{"compound": "zinc-blende indium phosphide", "system": "interstitial hafnium (Hfᵢ) diffusion, path: the lowest for long-range travel, charge +2", "method": "DFT-HSE06", "remark": "the same calculation in r2SCAN missed its lab check", "lowest principal value of the saddle's elastic dipole less the ground state's orientation average (positive if it expands the crystal) [eV]": -6.0, "middle principal value of the saddle's elastic dipole less the ground state's orientation average (positive if it expands the crystal) [eV]": -0.4, "highest principal value of the saddle's elastic dipole less the ground state's orientation average (positive if it expands the crystal) [eV]": 1.3}